Computed values

RPBE//r2SCAN+rVV10 gives the reaction Ni(hfac)* + Cl* + Hhfac(g) → Ni(hfac)2* + HCl(g) at a top Ni atom (originally bonded to 5 Cl) on (10-14)-oriented NiCl2 surface (surface unit cell of 1.44 nm²) (remark: not checked against measurements; crowded by its periodic images) a reaction energy of the ligand's uptake of 1.33 eV.
ωB97M-V//r2SCAN+rVV10 gives the reaction Hf(hfac)3* + F* + Hhfac(g) → Hf(hfac)4* + HF(g) at a top Hf atom (originally bonded to already come out onto the surface, 6.3 Å from its site, and has 6 F) on fluorinated m-HfO2(-111) with 18.3 F/nm² (1.31 nm² cell of a rebuilt version of the surface) (remark: not checked against measurements; crowded by its periodic images; the surface has many rebuilt forms, and lower ones may exist; the surface is metastable, as it has a lower form) a reaction energy of the ligand's uptake of 0.18 eV.
RPBE//r2SCAN+rVV10 predicts that the reaction ScCl2* + F* + SiCl4(g) → ScCl3* + SiFCl3(g) at a top Sc atom (originally bonded to 6 F) on ScF3(100) surface at a six-coordinate site (surface unit cell of 1.62 nm²) (remark: not checked against measurements; a state may be metastable) has a reaction energy of the ligand's uptake of 0.40 eV.
RPBE//r2SCAN+rVV10 gives the reaction Sn* + F* + SiCl4(g) → SnCl* + SiFCl3(g) at a top Sn atom (originally bonded to 5 O and 1 F) on fluorinated rutile SnO2(110), with 9.3 F per nm² (1.29 nm² cell) (remark: not checked against measurements; sensitive to the slab's thickness) a reaction energy of the ligand's uptake of -0.54 eV.
RPBE//r2SCAN+rVV10 gives the reaction Al(C2H5)* + F* + Zn(C2H5)2(g) → Al(C2H5)2* + ZnF(C2H5)(g) at the added Al atom (originally bonded to 5 F) on AlF3/α-AlF3(01-12) with one AlF3 unit added (surface unit cell of 1.92 nm²) (remark: not checked against measurements; a state may be metastable) a reaction energy of the ligand's uptake of 1.24 eV.
r2SCAN+rVV10 gives the reaction Al(Me2amd)* + F* + H(Me2amd)(g) → Al(Me2amd)2* + HF(g) (Me2amd = N,N'-dimethylacetamidinate) at a top Al atom (originally bonded to 3 O and 3 F) on fluorinated α-Al2O3(0001) with 15.3×10¹⁴ F/cm² (surface unit cell of 1.37 nm²) (remark: not checked against measurements) a reaction energy of the ligand's uptake of 0.57 eV.
HSE06-D3(BJ)//r2SCAN+rVV10 predicts that the reaction Y* + Hacnac(g) → Y(acnac)* + H* (on O) (acnac = 4-iminopent-2-en-2-olate) at a top Y atom (originally bonded to 5 O) on clean Y2O3(111) slab with the bixbyite structure (surface unit cell of 1.94 nm²) (remark: not checked against measurements; a state may be metastable) has a reaction energy of the ligand's uptake of -2.42 eV.
RPBE//r2SCAN+rVV10 predicts that the reaction AlCl* + F* + SiCl4(g) → AlCl2* + SiFCl3(g) at a top Al atom (originally bonded to 3 N and 3 F) on AlN(0001), with three F for every four top Al atoms (1.33 nm² cell) (remark: not checked against measurements; the polar slab has an unscreened field) has a reaction energy of the ligand's uptake of -0.39 eV.
r2SCAN+rVV10 gives the reaction Mg* + NH3(g) → Mg(NH3)* at a top Mg atom (originally bonded to 5 Cl) on (10-14)-oriented MgCl2 surface (surface unit cell of 1.56 nm²) (remark: not checked against measurements) a reaction energy of the ligand's uptake of -1.15 eV.
RPBE//r2SCAN+rVV10 predicts that the reaction TiCl2* + F* + SiCl4(g) → TiCl3* + SiFCl3(g) at a top Ti atom (originally bonded to 4 O and 2 F) on fluorinated anatase TiO2(101) (10.3 F nm⁻²) (surface unit cell of 1.16 nm²) (remark: not checked against measurements; a state may be metastable) has a reaction energy of the ligand's uptake of 0.46 eV.
r2SCAN+rVV10 predicts that the reaction Zr(OCH3)2* + F* + Si(CH3)3(OCH3)(g) → Zr(OCH3)3* + SiF(CH3)3(g) at a top Zr atom (originally bonded to 6 F) on (100) surface of β-ZrF4 (surface unit cell of 1.54 nm²) (remark: not checked against measurements; a state may be metastable) has a reaction energy of the ligand's uptake of -0.08 eV.
r2SCAN+rVV10 gives the reaction Ga(Me2amd)2* + F* + H(Me2amd)(g) → Ga(Me2amd)3* + HF(g) (Me2amd = N,N'-dimethylacetamidinate) at a top Ga atom (originally bonded to 3 F and 2 O) on fluorinated β-Ga2O3(010), with 11.6 F per nm² (1.37 nm² cell) (remark: not checked against measurements; a state is an ion pair, not a neutral adsorbed molecule; a state may be metastable; the surface is metastable, as it has a lower form) a reaction energy of the ligand's uptake of 0.66 eV.
r2SCAN+rVV10 predicts that the reaction Si* + Hhfac(g) → Si(hfac)* + H* (on O) at a top Si atom (originally bonded to 4 O) on amorphous SiO2 (1.4 free OH per nm²) (surface unit cell of 1.45 nm²) (remark: not checked against measurements; a state may be metastable; one patch of a glass that a learned potential made; the site is in a strained three-membered ring; the surface is metastable, as it has a lower form) has a reaction energy of the ligand's uptake of -1.45 eV.
RPBE//r2SCAN+rVV10 gives the reaction Ga(acac)* + F* + Sn(acac)2(g) → Ga(acac)2* + SnF(acac)(g) at a top Ga atom (originally bonded to 5 F) on GaF3(01-12) surface at its five-coordinated site (surface unit cell of 2.01 nm²) (remark: not checked against measurements; a state may be metastable) a reaction energy of the ligand's uptake of 1.33 eV.
HSE06-D3(BJ)//r2SCAN+rVV10 predicts that the reaction Al* + F* + H(Me2amd)(g) → Al(Me2amd)* + HF(g) (Me2amd = N,N'-dimethylacetamidinate) at a top Al atom (originally bonded to 4 F and 2 O) on AlOF (amorphous) (1.39 nm² cell of a rebuilt version of the surface) (remark: not checked against measurements; one site of one small amorphous model) has a reaction energy of the ligand's uptake of -0.45 eV.
HSE06-D3(BJ)//r2SCAN+rVV10 gives the reaction Zr* + F* + HCOOH(g) → Zr(HCOO)* + HF(g) at a top Zr atom (originally bonded to already come out onto the surface, 6.4 Å from its site, and has 6 F) on fluorinated m-ZrO2(-111) with 18.0 F/nm² (1.33 nm² cell of a rebuilt version of the surface) (remark: not checked against measurements; includes a rearrangement of the surface; the surface has many rebuilt forms, and lower ones may exist; the surface is metastable, as it has a lower form) a reaction energy of the ligand's uptake of -0.34 eV.
rev-vdW-DF2//r2SCAN+rVV10 predicts that the reaction In* + F* + SiCl4(g) → InCl* + SiFCl3(g) at a top In atom (originally bonded to 3 O and 3 F) on fluorinated (111) surface of cubic bixbyite In2O3, 3.4 F atoms/nm² (surface unit cell of 1.78 nm²) (remark: not checked against measurements) has a reaction energy of the ligand's uptake of -0.85 eV.
HSE06-D3(BJ)//r2SCAN+rVV10 gives the reaction Cu* + Cl* + CH4(g) → Cu(CH3)* + HCl(g) at a top Cu atom (originally bonded to 4 Cl) on CuCl2(001) (1.67 nm² cell) (remark: not checked against measurements; a lower magnetic state may exist; a state may be metastable; an electron also moves, which the equation doesn't show; its electronic state is in doubt) a reaction energy of the ligand's uptake of 2.26 eV.
r2SCAN+rVV10 gives the reaction Y* + F* + Si(CH3)3(OCH3)(g) → Y(OCH3)* + SiF(CH3)3(g) at a top Y atom (originally bonded to 8 F) on (010)-oriented YF3 surface (surface unit cell of 1.66 nm²) (remark: not checked against measurements) a reaction energy of the ligand's uptake of -0.03 eV.
RPBE//r2SCAN+rVV10 predicts that the reaction La(OCH3)* + F* + CH3OH(g) → La(OCH3)2* + HF(g) at a top La atom (originally bonded to 9 F) on LaF3(0001) (1.33 nm² cell) (remark: not checked against measurements) has a reaction energy of the ligand's uptake of 0.76 eV.
RPBE//r2SCAN+rVV10 gives the reaction La* + Hacac(g) → La(acac)* + H* (on O) at a top La atom (originally bonded to 6 O) on clean h-La2O3(0001) (surface unit cell of 1.20 nm²) (remark: not checked against measurements) a reaction energy of the ligand's uptake of -0.34 eV.
HSE06-D3(BJ)//r2SCAN+rVV10 gives the reaction Zn(HCOO)* + Cl* + HCOOH(g) → Zn(HCOO)2* + HCl(g) at a top Zn atom (originally bonded to 4 Cl) on δ-ZnCl2 (100) slab (surface unit cell of 1.82 nm²) (remark: not checked against measurements) a reaction energy of the ligand's uptake of 0.38 eV.
HSE06-D3(BJ)//r2SCAN+rVV10 predicts that the reaction HfBr3* + F* + SiBr4(g) → HfBr4* + SiFBr3(g) at a top Hf atom (originally bonded to 6 F) on HfF4 (amorphous) (surface unit cell of 1.39 nm²) (remark: not checked against measurements; a state may be metastable; one site of one small amorphous model) has a reaction energy of the ligand's uptake of 0.31 eV.
ωB97M-V//r2SCAN+rVV10 predicts that the reaction Zn* + F* + Hhfac(g) → Zn(hfac)* + HF(g) at a top Zn atom (originally bonded to 5 F) on (110)-oriented ZnF2 surface (surface unit cell of 1.65 nm²) (remark: not checked against measurements) has a reaction energy of the ligand's uptake of -0.58 eV.
HSE06-D3(BJ)//r2SCAN+rVV10 predicts that the reaction Zn(SCH3)* + CH3SH(g) → Zn(SCH3)2* + H* (on O) at a top Zn atom (originally bonded to 3 O) on bare wz-ZnO(10-10) (surface unit cell of 1.34 nm²) (remark: not checked against measurements; a state may be metastable) has a reaction energy of the ligand's uptake of -1.89 eV.
r2SCAN+rVV10 gives the reaction Zr(C2H5)* + F* + C2H6(g) → Zr(C2H5)2* + HF(g) at a top Zr atom (originally bonded to 6 F) on (-111) surface of β-ZrF4 (surface unit cell of 1.80 nm²) (remark: not checked against measurements) a reaction energy of the ligand's uptake of 3.00 eV.
rev-vdW-DF2//r2SCAN+rVV10 gives the reaction Hf(CH3COO)2* + F* + CH3COOH(g) → Hf(CH3COO)3* + HF(g) at a top Hf atom (originally bonded to already come out onto the surface, 6.3 Å from its site, and has 6 F) on fluorinated m-HfO2(-111) with 18.3 F/nm² (1.31 nm² cell of a rebuilt version of the surface) (remark: not checked against measurements; crowded by its periodic images; includes a rearrangement of the surface; the surface has many rebuilt forms, and lower ones may exist; the surface is metastable, as it has a lower form) a reaction energy of the ligand's uptake of -0.34 eV.
ωB97M-V//r2SCAN+rVV10 gives the reaction InCl* + F* + HCl(g) → InCl2* + HF(g) at a top In atom (originally bonded to 6 F) on (01-12)-oriented InF3 surface (surface unit cell of 1.17 nm²) (remark: not checked against measurements; a state may be metastable) a reaction energy of the ligand's uptake of 0.00 eV.
r2SCAN+rVV10 predicts that the reaction Mo(hfac)* + Hhfac(g) → Mo(hfac)2* + 0.5 H2(g) at the added Mo atom (originally bonded to 4 Mo) on Mo(110) with one atom added on the surface (surface unit cell of 1.75 nm²) (remark: not checked against measurements; a state may be metastable) has a reaction energy of the ligand's uptake of -4.54 eV.
rev-vdW-DF2//r2SCAN+rVV10 predicts that the reaction Sn(acac)* + F* + Sn(acac)2(g) → Sn(acac)2* + SnF(acac)(g) at a top Sn atom (originally bonded to 6 F) on SnF4(001) (1.65 nm² cell) (remark: not checked against measurements) has a reaction energy of the ligand's uptake of -0.46 eV.
RPBE//r2SCAN+rVV10 gives the reaction Ga(hfac)* + Cl* + Hhfac(g) → Ga(hfac)2* + HCl(g) at a top Ga atom (originally bonded to 3 N and 2 Cl) on GaN(0001), with three Cl for every four top Ga atoms (surface unit cell of 1.05 nm²) (remark: not checked against measurements; a state may be metastable; crowded by its periodic images; the polar slab has an unscreened field) a reaction energy of the ligand's uptake of 1.89 eV.